Zr25Pd3Ge12 (Ama2), interstitial N
functional: DFT-r2SCAN
binding energy of a single interstitial N atom: 4.36 eV
relaxation volume of one N interstitial: -1.2 Å^3
M_tot(host cell + one N atom) − M_tot(host cell): 0.78 μB